Simulation summary

According to r2SCAN with semicore states, a Zn atom (bonded to 5 O at 1.95 to 2.31 Å) in reduced-density amorphous InGaZnO₄ (ρ = 5.53 g cm⁻³) (undefected host, quenched structure no. 2) (remark: such values missed their lab check; a learned potential made the glass) has a ⁶⁷Zn quadrupole coupling C_Q (eQV_zz/h) of -22.7 MHz.